| compound | symmetry | theory | remark | result |
|---|---|---|---|---|
| Ru5Ta | P4/mmm, tetragonal | PBEsol | - | volume 14.1 Å³ per atom |
| PbSi5C4Ge2 | P3m1, trigonal | PBEsol | - | volume 14.5 Å³ per atom |
| Al2AuY | Cmcm, orthorhombic | SCAN+rVV10 | - | density of states within about 0.2 eV of the Fermi level 0.287 states/eV per atom |
| Ni2AuIn | P4/mmm | HSE06 | doubtful | mean Fermi velocity 6.408 10⁵ m/s |